Computed values

| compound | symmetry | functional | result |
|---|---|---|---|
| Ru: the Ru(0001) surface with 2 Cl and 1 Cu added, and 1 Ru removed, structure 14f421 | - | r2SCAN | energy from the start -0.32 eV |
| Al2Cu2SeS3 | #6 | r2SCAN+rVV10 | energy of formation -0.90 eV per atom |